First-principles data

Task: estimate the HSE06 hybrid DFT result for NbRh₃ (P6₃/mmc, No. 194).
Answer: enthalpy of formation -0.69 eV/atom